Simulation summary

With SevenNet-0 (machine-learned potential), we obtain for PbZn2SeTe2 [Cm] a volume of 31.9 Å³ per atom.

Calculations on monoclinic InGa3Al2N6 [Cm] ((001) biaxial strain, ε = +1%) with HSE06@PBE yield a theoretical band gap of 2.80 eV.